DFT results

formula; case; method; remark; armchair-direction 2D stress (positive in tension) [N/m]; 2D stress in the zigzag direction (tensile positive) [N/m]
monolayer GeS in the SnS structure; strained by -2% along armchair and clamped along zigzag, atoms relaxed from a polar structure; r²SCAN+rVV10; not checked against measurements; -0.41; -0.42